{"compound": "bcc W(001)/O/bcc W(001) junction with 8.3 O atoms per nm²", "system": "listed from the bottom up, close-packed rows parallel", "method": "r2SCAN", "remark": "an idealized interface; a lower structure may exist", "mean net atomic charge of interlayer O (Bader analysis) [e]": -1.18, "minimum O-W internuclear distance [angstrom]": 1.99}